DFT results

crystal	space group	functional	result
Fe<sub>6</sub>ScSi<sub>6</sub>	P6/mmm, No. 191	DFT (r2SCAN)	first-neighbor distance r(Si–Si) 2.38 Å; nearest-neighbour bond length d(Fe–Si) 2.41 Å; nearest-neighbour bond length d(Sc–Si) 2.72 Å
La2Mg4NiAg	Amm2	DFT (r2SCAN)	nearest-neighbour bond length d(La–Ni) 2.68 Å; nearest-neighbour bond length d(Mg–Ni) 2.76 Å; nearest-neighbour bond length d(Mg–Ag) 2.83 Å; nearest-neighbour bond length d(La–Ag) 2.96 Å